First-principles data

Calculations on an O atom (bonded to 1 In, 1 Ga and 1 Zn at 1.82 to 2.04 Å) in a-InGaZnO₄ cooled at a rate of 270 × 10¹² K/s (defect-free quenched configuration #3) with LAK on r2SCAN geometries (remark: such values missed their lab check; a learned potential made the glass) yield a C_Q (e²qQ/h) of ¹⁷O of 5.36 MHz.
With r2SCAN with semicore states, we obtain for an O atom (bonded to 3 In at 2.03 to 2.11 Å) in non-crystalline In–Ga–Zn oxide with [In]:[Ga]:[Zn] = 4:2:3 (defect-free quenched configuration #3) (remark: such values missed their lab check; a learned potential made the glass) a C_Q (e²qQ/h) of ¹⁷O of 4.67 MHz.
Calculations on an O atom (bonded to 1 In, 1 Ga and 1 Zn at 1.81 to 2.06 Å) in non-crystalline In–Ga–Zn oxide with [In]:[Ga]:[Zn] = 1:1:2 (defect-free quenched configuration #1) with LAK on r2SCAN geometries (remark: such values missed their lab check; a learned potential made the glass; the sign means little, as η is near 1) yield a C_Q (e²qQ/h) of ¹⁷O of -4.39 MHz.